Simulation summary

Calculations on LuAu₃Al₇ (R3̄c) with r2SCAN yield a D(E) averaged from about 0.4 eV below to about 0.4 eV above EF of 0.175 states/eV per atom.

With r2SCAN, we obtain for a Si-on-Ga substitution in InGaSe₃ (R32) (1/6 substitution) a D(E) averaged from about 0.4 eV below to about 0.4 eV above EF of 0.175 states/eV per atom.

Calculations on a neutral Cd self-interstitial in CaCd₃ (Pm3̄m) (32-atom simulation cell) with PBEsol yield a D(E) averaged from about 0.4 eV below to about 0.4 eV above EF of 0.498 states/eV per atom.

Calculations on a Pb-on-Ta substitution in Ta₂NbC₃ (P3̄m1) (1/8 substitution) with PBEsol yield a D(E) averaged from about 0.4 eV below to about 0.4 eV above EF of 0.314 states/eV per atom.

Calculations on TiTaAl4 (Amm2) with PBEsol yield a D(E) averaged from about 0.4 eV below to about 0.4 eV above EF of 0.438 states/eV per atom.

Calculations on a Sb-on-Sn substitution in ordered Sn₀.₂₅Si₀.₂₅Ge₀.₅ (P3m1) (1/9 substitution) with SCAN yield a D(E) averaged from about 0.4 eV below to about 0.4 eV above EF of 0.119 states/eV per atom.

Calculations on a Fe-on-Co substitution in CoPtSi₄ (P4/mmm) (1/4 substitution) with PBEsol yield a D(E) averaged from about 0.4 eV below to about 0.4 eV above EF of 0.259 states/eV per atom.

With r2SCAN, we obtain for a neutral Zr-on-Hf antisite (site 2 of 2) in Hf3ZrN4 (P4/mmm) (32-atom cell) a D(E) averaged from about 0.4 eV below to about 0.4 eV above EF of 0.307 states/eV per atom.

With AM05, we obtain for a neutral vacant C site (next to 6 Hf) in Hf₂TaC₃ (P3̄m1) (24-atom simulation cell) a D(E) averaged from about 0.4 eV below to about 0.4 eV above EF of 0.236 states/eV per atom.

With AM05, we obtain for HfZr₂N₃ (P3̄m1) a D(E) averaged from about 0.4 eV below to about 0.4 eV above EF of 0.295 states/eV per atom.

With r2SCAN, we obtain for Ta₃Nb₄VC₂N₆ (Cm) a D(E) averaged from about 0.4 eV below to about 0.4 eV above EF of 0.348 states/eV per atom and an excess enthalpy over a mechanical mixture of Cm Ta₃Nb₄VN₈ and Cm Ta₃Nb₄VC₈ of -22.23 meV atom⁻¹.

With PBE, we obtain for a P-on-Se substitution (site 3 of 3) in ordered HfSe₀.₇₅Te₁.₂₅ (P3m1) (with 11.1% phosphorus) a D(E) averaged from about 0.4 eV below to about 0.4 eV above EF of 0.241 states/eV per atom.